{"compound": "BaAg2SnSe4", "space_group": "I222", "system": "(010) surface, 7.7 Å film", "method": "DFT (PBE)", "surface energy [J/m2]": 0.14}
{"compound": "hcp elemental lead", "space_group": "P6₃/mmc, No. 194", "system": "(0001)-oriented surface, 11.7 Å thick", "method": "DFT (PBEsol)", "remark": "doubtful: it includes the strain energy of another functional's geometry", "surface energy [J/m2]": 0.36, "measured": "Pb (fcc, Fm-3m): mean surface energy = 0.61 J/m² (best value, extrapolated to 0 K)"}
{"compound": "MgCd₃", "space_group": "Pm-3m, No. 221", "system": "(111)-oriented surface, 10.3 Å thick", "method": "DFT (PBE)", "surface energy [J/m2]": 0.40}
{"compound": "KZnBi", "space_group": "P4/nmm, No. 129", "system": "(100)-oriented surface, 11.8 Å thick", "method": "DFT (PBEsol)", "surface energy [J/m2]": 0.30}
{"compound": "magnesium metasilicate (MgSiO₃)", "space_group": "C2/m, No. 12", "system": "(100)-oriented surface, 15.5 Å thick", "method": "DFT (PBEsol)", "surface energy [J/m2]": 1.13}
{"compound": "HfTaN₂", "space_group": "P-6m2, No. 187", "system": "(11-20)-oriented surface, 7.6 Å thick", "method": "PET-OMat-S (machine-learned potential)", "surface energy [J/m2]": 2.08}
{"compound": "Ag2CuAl2", "space_group": "Immm", "system": "(001) surface, 13.6 Å film", "method": "EAM (force field)", "surface energy [J/m2]": 1.25}
{"compound": "hexagonal lanthanum oxysulphide", "space_group": "P-3m1, No. 164", "system": "(11-20)-oriented surface, 10.2 Å thick", "method": "SevenNet-0 (machine-learned potential)", "surface energy [J/m2]": 0.81}
{"compound": "TaNbN2", "space_group": "Imm2", "system": "(100) surface, 8.9 Å film", "method": "MACE-MPA-0 (machine-learned potential)", "surface energy [J/m2]": 2.57}
{"compound": "TaW₂N₃", "space_group": "P-62m, No. 189", "system": "(10-10)-oriented surface, 8.6 Å thick", "method": "PET-OMat-S (machine-learned potential)", "surface energy [J/m2]": 1.82}
{"compound": "NiFe", "space_group": "P4/mmm, No. 123", "system": "(110)-oriented surface, 5.1 Å thick", "method": "SevenNet-l3i5 (machine-learned potential)", "surface energy [J/m2]": 2.20}
{"compound": "RuCoAl₂", "space_group": "Fm-3m, No. 225", "system": "(110)-oriented surface, 8.2 Å thick", "method": "PET-OMat-S (machine-learned potential)", "surface energy [J/m2]": 2.15}